the aqueous complexation reaction [Al(H$_{2}$O)$_{6}$]³⁺ + C$_{2}$H$_{4}$NO$_{2}$⁻ = [Al(C$_{2}$H$_{5}$NO$_{2}$)(OH)(H$_{2}$O)$_{4}$]²⁺ + H$_{2}$O (ligand, in any protonation state: glycinate) was studied in r²SCAN-D4/SMD//B3LYP-D4 with 12 explicit outer waters (remark: the same calculation in ωB97M-V/SMD missed its lab check; the method's mean absolute error on like measurements is 1.9 log units), where its log10 of the binding constant at 25 °C equals 6.6.
the aqueous equilibrium [Sn(H2O)5]²⁺ + NH2OH ⇌ [Sn(NH2OH)(H2O)5]²⁺ (ligand, in any protonation state: hydroxylamine) was studied in PBE0-D3(BJ)/SMD//B3LYP-D4 with no outer waters (remark: the same calculation in ωB97M-V/SMD missed its lab check; the method's mean absolute error on like measurements is 8.8 log units), where its log10 of the binding constant at 25 °C equals 3.9.